GGA-PBEsol gives B19 IrW ((001) in-plane biaxial strain of +0.75%) a longest center-to-vertex distance in the W coordination polyhedron of 2.785 Å and a strain perpendicular to the (001) plane of -0.462 %.